DFT results

LDA + Kubo-Greenwood on PBEsol geometries gives Si lattice sites left vacant at random in TiSi2 (space group Cmcm) (6.1 defects per 100 lattice sites, i.e. 9% of the Si sublattice, static lattice, directionally averaged) (remark: not checked against measurements) a residual resistivity ρ0 of 180 micro-ohm cm and a residual electrical resistivity normalized by defect concentration of 30 μΩ cm per % of sites.